Calculated properties

* wurtzite GaN with Sc on 50% of the cation sites, (0001) film at +3% biaxial strain, one quasi-random Ga24Sc24N48 cell, single domain: PBEsol (remark: the same calculation in r2SCAN+rVV10 missed its lab check) piezoelectric constant d33,f of a clamped film (along its normal) 38.75 pm/V
* OH-terminated amorphous HfO2 (6.7 OH nm⁻²), reaction HfCl4 → HfCl3* + Cl* at a full inhibitor layer of trimethoxy(propyl)silane (bound by Si(nPr)(OMe)3 + H* → SiC5H13O2* + CH4O; 2.5 per nm²), supercell area 1.19 nm², p_gas = 10 Pa: transition-state theory on HSE06-D3(BJ)//r²SCAN+rVV10 (remark: not checked against measurements; from a constrained structure, not a true saddle; in the adsorbed product the ligand only bridges to the surface; one patch of a glass that a learned potential made; the top may be a constrained point on the way into the layer; with estimated vibrations) log10 of the reverse rate constant in s⁻¹ (250 °C) 4.9
* Si(100)-(2×1), with one H on each dimer atom, carrying the product of MoO2Br2 → MoOBr2(H)* + O* (with what it took from the surface in brackets), H2 adsorbed, simulation cell cross-section 1.18 nm²: HSE06-D3(BJ)//r²SCAN+rVV10 (remark: not checked against measurements) molecular adsorption energy (negative if bound) -0.09 eV
* Al2Ti (Cmmm), jump of one host Ti atom into a neighboring Ti vacancy, 3.99 Å jump with fractional vector 0, 0, 1, with the a axis shorter than b: r²SCAN + a wind-force scattering model (remark: this method missed its lab check; its sign is often wrong in transition metals) electron-wind coefficient K, the wind's effective charge times the resistivity (negative if pushed along the electron flow) (current along the jump) -72 μΩ cm
* amorphous ternary oxide containing indium and zinc in a mole ratio of 1 to 3, Zn atom (bonded to 4 O; 2.92 Å from the defect) at an O vacancy (charge +2; the missing O was bonded to 4 In; nearest metals In at 2.2 Å, In at 2.5 Å, In at 2.6 Å, In at 2.6 Å and Zn at 2.9 Å): r2SCAN (remark: not checked against measurements; a learned potential made the glass; without the cell's charged background, about 0.2 eV higher per unit of positive charge; with the core hole its sign may differ) initial-state Zn 1s binding-energy shift (relative to its element's mean in the defect-free film) 0.36 eV, initial-state Zn 1s binding-energy shift (relative to the same atom without the defect) 0.11 eV
* AlBr adsorbate on Mo(111): rev-vdW-DF2 (remark: some starts fell apart, so it may be short-lived) shortest bond from adsorbate Al to surface Mo 2.63 Å, shortest bond from adsorbate Br to surface Mo 2.63 Å, Al-Br bond length within the adsorbate 2.56 Å
* ordered Hf0.5Zr0.5O2 (P-1), lanthanum substitutional on zirconium, atomically ordered alloy: DD-RSH-CAM (remark: a further charge may be stable; this method missed its lab check) highest stable charge 1 e, lowest stable charge -1 e
* bare, unpassivated (110) NiAl, C atom (bonded to 3 H and C; one of 4 alike) of intact adsorbed Si(OEt)4, at a coverage of 1.08/nm²: r²SCAN on r²SCAN+rVV10 geometries (remark: partly dissociated, with a bond stretched by over 18%) Bader charge of C (ground state) 0.02 e, range of the initial-state C 1s shifts over the like atoms (highest less lowest) 0.40 eV
* gas-phase dissociative ionization e⁻ + SMe → H2CS + H⁺ + 2 e⁻, parent molecule: methanethiyl radical: B2GP-PLYP-D3(BJ)//ωB97X-D3(BJ) (remark: not checked against measurements) thermochemical threshold energy at 0 K 15.78 eV
* reaction Ru(cymene)(chd)* → Ru(cyclo[C(CH(CH2)(CH3))CHCHC(CH3)CHCH])(chd)* + H* on Ru(10-15), chd: 1,3-cyclohexadiene, cymene: p-cymene: r²SCAN+rVV10//rev-vdW-DF2 (remark: the same calculation in rev-vdW-DF2 missed its lab check) activation barrier from the adsorbed reactant 0.65 eV, energy of the transition state relative to the gas-phase reactant -5.75 eV
* ruthenium aluminide (Pm-3m), carbon hopping between interstitial positions, rate-limiting transition state for 3D diffusion, C with 2 Ru and 2 Al neighbors: r2SCAN vibrational energy ħω of C in the fixed host (lower of two modes across the path) 66 meV, vibrational energy ħω of C in the fixed host (higher of two modes across the path) 113 meV
* an isolated pair of neutral Rh and Au atoms, lowest electronic state found, classical scattering by the repulsive part of the potential, by centre-of-mass energy: scalar-relativistic MP2 (remark: not checked against measurements) momentum-transfer cross section (at 100 eV) 5.30 Å²